Calculated properties

When the electron-induced dipolar dissociation of gaseous SiF3(NCO) into F⁻ and SiF2(NCO)⁺ is calculated with r2SCAN-D4//ωB97X-D3(BJ) (remark: not checked against measurements), the Eth (thermochemical, 0 K) is 11.95 eV.
When the gas-phase reaction SiH4 → SiH2 + H2 is calculated with ωB97M-V//PBE0-D3(BJ) (remark: this method missed its lab check), the ΔH_298K of reaction is 235.3 kJ mol⁻¹.
We ran one-shot HSE06 on r2SCAN+rVV10 orbitals and geometries on a free-standing (001) film of 6 cation layers cut from monoclinic (P21/c) Hf0.5Zr0.5O2 (Hf and Zr in alternate planes, with 2 NH3 taken up on each face per 27 Å² cell) (remark: this method missed its lab check; sensitive to the arrangement of H; the k-mesh can miss a band edge) and found that its ionization energy from the bulk VBM at the surface with the higher vacuum level is 5.43 eV and its depth of the bulk valence band maximum below the lower of the two surface vacuum levels is 5.25 eV.
When gaseous TaCl3(OtBu) (name: (tert-butoxo)trichlorotantalum) is calculated with ωB97X-D3(BJ), the Ta Hirshfeld charge is 0.58 e, the Hirshfeld charge per Cl atom is -0.18 e, the total Hirshfeld charge of the OC(CH₃)₃ fragment is -0.03 e, the Hirshfeld spin population on the Ta atom is 0.79, the Hirshfeld spin on each Cl is 0.05 and the Hirshfeld spin population of the tert-butoxy group is 0.04.
When the removal of one surface atom as Ru(g) on initially bare RuAl(110), after adsorbing 8.0 I per nm² (1.00 nm² cell) is calculated with rev-vdW-DF2//r2SCAN+rVV10 (remark: not checked against measurements; an upper bound; r2SCAN+rVV10's magnetism here may be an artefact), the minimum removal energy over the sites sampled, any ligands coming from the surface is 7.59 eV.
When an unsupported Ø 0.78 nm nanowire with [110] axial orientation, made of Al3Sc (scandium trialuminide) (space group Pm-3m) (wire stoichiometry Al12Sc4, 16-atom 1D unit cell, axial current, 300 K, resolved by projection on spheres around the atoms) is calculated with r²SCAN (remark: magnetic here, unlike the bulk, perhaps spuriously; functionals differ widely on its moments; its moments gain little, and may vanish with more k-points), the G_undercoordinated/G_total (ballistic) is 95.0 %.
We ran ωB97M-V/SMD//B3LYP-D4 with 12 explicit outer waters on the aqueous equilibrium [P(OH)4]⁺ ⇌ [PO(OH)3] + H⁺ (remark: this method missed its lab check; the method's mean absolute error on like measurements is 1.6 log units; a structure keeps a stray imaginary mode; a species often fell apart among outer waters) and found that its pKa (25 °C) is 0.0 and its standard free energy of reaction (ΔG°_r, 25 °C) is 0.0 kJ mol⁻¹.
When the migration of a lattice Li atom into a neighboring V_Li site in Al3Li (space group Pm-3m) (4 Å hop along (1, 0, 0) in fractional coordinates) is calculated with LAK + a wind-force scattering model (remark: the same calculation in r2SCAN missed its lab check; the calculated sign isn't robust), the wind effective charge–resistivity product K for current along the hop direction (negative if the atom is pushed with the electrons) is -16 μΩ-cm.
When O-deficient Sn-doped monoclinic HfO2 (P21/c), 6.25% of cations replaced by Sn and 3.12% of O sites vacant without charge compensation (zero pressure, one Hf30Sn2O62 SQS) is calculated with HSE06 on r2SCAN+rVV10 geometries (remark: not checked against measurements), the energy relative to the polar orthorhombic Pca2_1 phase is -47.0 meV per formula unit.
We ran DD-PBE0 on HSE06 geometries on the As_Si-Ge_Si complex in α-quartz silicon dioxide (space group P3221) (0 charge state, S = 1/2, symmetry close to C1) (remark: this charge is never the stable one) and found that its spin population summed over all As atoms is 0.37 electrons, its spin population summed over all Ge atoms is 0.00 electrons, its spin population summed over all O atoms is 0.63 electrons and its spin population summed over all Si atoms is 0.01 electrons.
When an isolated neutral Ge–Lu atom pair (lowest electronic state found, unrestricted calculation) is calculated with scalar-relativistic r2SCAN, the expectation value of S² at a separation of 0.35 Å is 3.76, the expectation value of S² at a separation of 0.4 Å is 0.76, the expectation value of S² at a separation of 0.45 Å is 0.75, the expectation value of S² at a separation of 0.5 Å is 0.75, the expectation value of S² at a separation of 0.6 Å is 3.76 and the expectation value of S² at a separation of 0.7 Å is 3.77.
When SiH2Cl2/hydroxylated bixbyite In2O3(111), bridging OH density 3.4 nm⁻² (coverage 0.56 per nm², reacted: split into SiHCl2 (on O) and H (on O), 1 Si-H bond opened) is calculated with rev-vdW-DF2//r2SCAN+rVV10 (remark: not checked against measurements; electrons probably enter the slab's conduction band, so it's sensitive to the cell and method; other products may be lower), the adsorption energy with surface reaction, referenced to the gas-phase molecule (exothermic negative) is -1.70 eV.
We ran transition-state theory on r2SCAN+rVV10 on MoCl5 adsorbed on a full inhibitor layer of butanethiol (bound by BuSH → C4H9S* + H*; 5.1 per nm²) on clean (001) surface of C54-type TiSi2 (supercell area 1.57 nm², p_gas = 10 Pa) (remark: not checked against measurements; each molecule is taken to wait as the bound ion; the adsorbed precursor is ionized, so this holds only at about one per cell; the slab has a lower form; with estimated vibrations) and found that its log₁₀ of the equilibrium fractional surface coverage of the undissociated molecule at 400 °C, reactions excluded is -1.7.
When P63mc GaN containing 1.2×10²¹ cm⁻³ of Ge_Ga substitutional defects (2.78% of Ga sites) (neutral dopants in a periodic supercell, undoped r2SCAN lattice parameters, without SOC) is calculated with HSE06 on r2SCAN geometries (remark: not checked against measurements), the shift of the valence band maximum on doping, referenced to the host atomic cores is -0.045 eV, the Bloch spectral weight of the VB edge is 97 %, the Ge character of the VBM is 0.2 %, the EC(doped) − EC(undoped) with the host cores aligned is -0.217 eV, the unfolded weight at the conduction band edge Ec is 99 % and the germanium character of the conduction band edge is 2.4 %.
When dissociative electron capture by gaseous ReS2 to give ReS + S⁻ is calculated with PBE0-D3(BJ)//ωB97X-D3(BJ) (remark: not checked against measurements; a ground state's spin is unsure), the Eth (thermochemical, 0 K) is 2.96 eV.
We ran HSE06 on the Ti_Zr defect in monoclinic zirconium dioxide (charge -2, spin 1, about C1 symmetry, nucleus: Ti with 7 O at 2.15 to 2.35 Å, part of the defect and with the most spin) (remark: transition-metal guests' couplings missed their lab check; much of the isotropic part may be the PAW potential's error; the orbital term is left out, and may be large) and found that its isotropic part of the ⁴⁷Ti hyperfine tensor is 39.7 MHz.